DFT-r2SCAN gives Tm10AsS11 (C2/m, No. 12) an E_f of -2.27 eV atom⁻¹. DFT-r2SCAN gives Zn2PtO3 (P-4m2, No. 115) an E_f of -1.21 eV atom⁻¹.